Simulation summary

A Ta substitutional on W (Ta_W) (next to 6 S) in W₃VS₇Te (P1) (1/6 substitution) was studied in HSE06+D3(BJ), where its average DOS within approximately ±0.4 eV of the Fermi level equals 0.248 states/eV per atom.
Within PBEsol, a Zn substitutional on Ag (Zn_Ag) (6-fold site) in BaAg₂Bi₂ (P1̄) (1/12 substitution) is found to have an average DOS within approximately ±0.4 eV of the Fermi level of 0.276 states/eV per atom.
A neutral Si vacancy in Pd5Si (Cmcm) (36-atom cell) was studied in HSE06, where its average DOS within approximately ±0.4 eV of the Fermi level equals 0.486 states/eV per atom.
P substituting for Se (site 3 of 3) in WSe6ICl6 (P-1) (1 in 12) was studied in HISS, where its average DOS within approximately ±0.4 eV of the Fermi level equals 0.293 states/eV per atom.
Within MS0, a Sn substitutional on As (Sn_As) in CuGeAsTe (R3m) (1/7 substitution) is found to have an average DOS within approximately ±0.4 eV of the Fermi level of 0.258 states/eV per atom.
A neutral missing Te atom (v_Te) (next to 4 Ga and 2 In) in In₂GaTe₂Se (I4mm) (30-atom supercell) was studied in MS1, where its average DOS within approximately ±0.4 eV of the Fermi level equals 0.315 states/eV per atom.
Li8NbO6 (R-3) was studied in PBEsol (remark: doubtful: a missing or small moment may come from starting with too little spin, or none), where its average DOS within approximately ±0.4 eV of the Fermi level equals 0.408 states/eV per atom.
Within r²SCAN, a neutral Hg vacancy in β-Hg (I4/mmm) (32-atom cell) (remark: doubtful: it relaxed to a cell whose proportions differ from the given one's by over 8%) is found to have an average DOS within approximately ±0.4 eV of the Fermi level of 0.163 states/eV per atom.
A Ca substitutional on La (Ca_La) (next to 6 La, 2 Mg and 6 Zn) in ordered Mg₀.₂₅Zn₀.₇₅La (Pmmm) (1/16 substitution) was studied in r²SCAN, where its average DOS within approximately ±0.4 eV of the Fermi level equals 0.919 states/eV per atom.
Bi substituting for Sn in Ba2Zn2GeSn (P-6m2) (1 in 4) was studied in r2SCAN+SOC, where its average DOS within approximately ±0.4 eV of the Fermi level equals 0.367 states/eV per atom.
A Te substitutional on Br (Te_Br) in Cs₂VBr₆ (Fm3̄m) (1/24 substitution) was studied in AM05, where its average DOS within approximately ±0.4 eV of the Fermi level equals 0.495 states/eV per atom, its DOS spin polarization near E_F equals 82.41 %, its total spin moment per cell equals 3.066 Bohr magnetons and its max. atomic spin moment m_s equals 1.117 Bohr magnetons.
A Ga substitutional on Mo (Ga_Mo) in A15 Mo₃Sn (1/24 substitution) was studied in TM, where its average DOS within approximately ±0.4 eV of the Fermi level equals 0.594 states/eV per atom.
A Nb substitutional on Sc (Nb_Sc) in ScRhIn₅ (P4/mmm) (1/4 substitution) was studied in AM05, where its average DOS within approximately ±0.4 eV of the Fermi level equals 0.408 states/eV per atom.
A Zn substitutional on Ag (Zn_Ag) (site 3 of 3) in Ag₃Cu (P4/nmm) (1/24 substitution) was studied in HSE06, where its average DOS within approximately ±0.4 eV of the Fermi level equals 0.255 states/eV per atom.
In substituting for Sn (site 2 of 2) in Sn3Ge2Se10 (P-3m1) (1 in 9) was studied in HSE06, where its average DOS within approximately ±0.4 eV of the Fermi level equals 0.271 states/eV per atom.
Within LDA+SOC, Co substituting for Fe in fcc Fe (Fm-3m) (12.5% Co) is found to have an average DOS within approximately ±0.4 eV of the Fermi level of 2.043 states/eV per atom, a total spin moment per cell of 13.22 Bohr magnetons, a max. atomic spin moment m_s of 1.753 Bohr magnetons and a largest absolute orbital contribution to an atom's magnetic moment of 0.077 Bohr magnetons.